Simulation summary

Crystal	Symmetry	System	Functional	Remark	Result	expt.
Pt2Cu3	No. 166	(0001) biaxial strain, ε = -1.2%	r2SCAN	-	volume per atom 13.1 Å3/atom	-
Na3TaSe4	No. 121	-	r2SCAN+D3(BJ)-ATM	-	volume per atom 31.4 Å3/atom	-
YCuSi	No. 129	-	PBEsol	-	elastic stiffness c33 169.4 GPa; elastic stiffness c44 65.01 GPa; unscreened plasma energy averaged over polarisation directions 3.059 eV; basal-plane Drude plasma energy ħω_p 3.486 eV; ħω_p,c 1.938 eV; ρ_0λ averaged over transport directions 22.67 10⁻¹⁶ Ω m²	-
BaPb2N2	No. 164	-	PBEsol	-	softest optical mode frequency at q = 0 (negative if unstable) 44.94 cm^-1	-
Ba4SiGeO8	No. 31	-	PBE0-1/3	-	computed smallest direct gap 7.684 eV	-
CsLaS2O8	No. 164	-	HSE06	-	computed smallest direct gap 6.790 eV	-
C15 NbCo2	Fd-3m	+2% biaxial strain in the (001) plane	OFR2	-	density of states N(E) averaged over approximately E_F ± 0.2 eV 1.592 states/eV per atom; strain energy 10.96 meV per atom; mean in-plane stress σ_∥ (positive = tensile) 7.590 GPa	-
TaPt4	No. 87	-	PBEsol	-	density of states N(E) averaged over approximately E_F ± 0.2 eV 1.025 states/eV per atom; Hill shear modulus 106.1 GPa; polycrystalline Young's modulus (Hill) 283.4 GPa; elastic stiffness c11 410.8 GPa; elastic stiffness c12 210.6 GPa; elastic stiffness c13 237.4 GPa	-
GeSi3C3Sn	No. 160	-	PET-OMAD-S (machine-learned potential)	-	formation energy from the elements 0.34 eV atom⁻¹	-
MgRhCu2	No. 119	-	r2SCAN	-	300 K lattice-scattering resistivity in the basal plane 8.505 μΩ cm; phonon-limited resistivity along the c axis at room temperature 6.749 μΩ cm; electron-phonon coupling constant λ 0.182; mean free path l_e of conduction electrons at room temperature 14.77 nm	-
SrCoO6Br	No. 149	-	LDA+U	-	volume per atom 11.9 Å3/atom	-
BaSrTe2O6	No. 148	-	r2SCAN	-	softest optical mode frequency at q = 0 (negative if unstable) 71.01 cm^-1; average electronic part of the relative permittivity 3.309; long-wavelength index of refraction (isotropic average) 1.819; birefringence Δn (n_e − n_o) -0.164	-
LuBiO3	No. 148	-	PBEsol	-	volume per atom 14.7 Å3/atom	-
NbMo5	No. 65	-	PET-OMat-S (machine-learned potential)	without LO-TO splitting	highest phonon wavenumber at q = 0 (without LO–TO splitting) 255 cm^-1	-
Ti4InO2S	No. 187	-	PBEsol+DMFT	-	maximum long-time d-shell magnetic moment in the paramagnetic phase 0.234 μ_B; largest unscreened (instantaneous) d-shell local moment 1.618 μ_B; ratio of the quasiparticle effective mass to the band mass 1.314	-
Ga5As2Sb3	No. 160	-	HSE06	-	formation energy from the elements -0.30 eV atom⁻¹	-
rutile-type ruthenium dioxide	-	+1.5% uniaxial deformation along [100], cell otherwise fixed	PBEsol	-	density of states N(E) averaged over approximately E_F ± 0.2 eV 0.606 states/eV per atom; unscreened plasma energy averaged over polarisation directions 3.605 eV; ρ_0λ averaged over transport directions 11.66 10⁻¹⁶ Ω m²; strain energy 2.302 meV per atom; uniaxial stress (+ tensile, − compressive) 4.697 GPa	unstrained RuO2 (P42/mnm): plasma energy 5.22 eV (Drude term of Drude-Lorentz fit, bulk)
LuAgOSe	No. 129	-	HSE06	-	computed energy gap 1.81 eV	-
Hf3TiRh4Sb4	No. 215	-	PBEsol	-	elastic stiffness c44 70.98 GPa; isotropic Poisson ratio (VRH) 0.312; isotropic aggregate V_P 4.867 km/s; transverse acoustic velocity v_T in polycrystalline form 2.545 km/s; Debye temperature from elastic constants 313.4 K	-
SnGe7C4	P3m1	+1% uniaxial strain along [11-20], other dimensions held	r2SCAN	-	average nearest-neighbor distance ⟨d_NN⟩ 2.091 Å; minimum first-shell distance around Ge 1.973 Å; first-shell Ge bond distance (max.) 2.450 Å	-
AgCuCdSiTe4	No. 82	(110) biaxial strain, ε = +2%	HSE06	-	unit-cell edge length c 12.45 Å; density 5.574 g/cm³; average nearest-neighbor distance ⟨d_NN⟩ 2.630 Å; minimum first-shell distance around Te 2.546 Å; first-shell Te bond distance (max.) 2.914 Å; strain component in the direction normal to (110) -1.504 %	-
RbLiZnS2	No. 15	(100)-plane biaxial strain: +4.5%, cell clamped out of plane	OFR2	-	strain energy 21.47 meV per atom; mean in-plane stress σ_∥ (positive = tensile) 3.373 GPa	-
Si4C3Ge	No. 215	(001) biaxial strain, ε = +3%	r2SCAN	-	strain energy 21.88 meV per atom; mean in-plane stress σ_∥ (positive = tensile) 8.934 GPa	-
Tl2TeCl2Br4	No. 87	-	rMGGAC	-	hole effective mass (harmonic mean over directions) 2.787 mₑ	-